DFT results

Calculations on Mg4Ni6Ge2O12(AsO4) (space group Cm) with r2SCAN+DMFT at 600 K with no U on the anions, paramagnetic (remark: as a metal, which may be false) yield a lowest DMFT plasmon energy Ep (most conductive polarization or polarization average) of 0.55 eV.
Calculations on ordered Au3Sn3.5Si1.5P6 (space group Cmm2, no. 35) with r2SCAN+rVV10 yield a bulk elastic modulus of 85 GPa.
Calculations on TaCOF7 (space group Cm) with rev-vdW-DF2 yield a total magnetic moment per atom of 0.00 μB per atom.
With DFT (r2SCAN), we obtain for Ba5Co2N4 (space group P4/ncc, no. 130) a mass density of 5.30 g/cm³, an energy above the convex hull of competing phases of 11 meV atom⁻¹ and a cohesive energy Ec of 4.11 eV atom⁻¹.
With DFT (r2SCAN), we obtain for the (001) surface of ScGa7N8 (space group Cm) (another cut) a surface energy σ of 1.77 J/m².
Calculations on AsIn2PSr (space group Pnma, no. 62) with r2SCAN+rVV10 yield a shear modulus G of 36 GPa and a Young modulus of 88 GPa.
Calculations on the (10-2) surface of Co2Al9 (space group P21/c) (no spin) with DFT (r2SCAN) yield a surface energy σ of 1.52 J/m².
With r2SCAN+rVV10, we obtain for the (031) surface plane of BH4P (space group Pmn21, no. 31) a surface energy σ of 0.13 J/m².
Calculations on Ge2Li3Mn3 (space group P-4m2, no. 115) (double counting: fixed, bands: r2scan, kelvin: 600) with r2SCAN+DMFT at 600 K with a fixed double counting, paramagnetic, with an assumed rate for phonons yield an electrical resistivity at 600 K from dynamical mean-field theory of 399 μΩ cm and a Seebeck coefficient S of the paramagnetic phase at T = 600 K from DMFT of -21 uV/K.
Calculations on Ga3AlSb4 (space group P-43m) with MPB, on r2SCAN+rVV10 with the gap of HSE06 (remark: the shortest wavelength that was tried) yield a shortest anomalous-dispersion wavelength λ_min of a waveguide of 1294 nm.
With r2SCAN+U, we obtain for F3HMn2 (space group P-3m1, no. 164) a ΔHf of -2.16 eV atom⁻¹.
Calculations on BiLiS2 (space group P3m1, no. 156) with DFT (r2SCAN) yield a static relative permittivity of 43.8.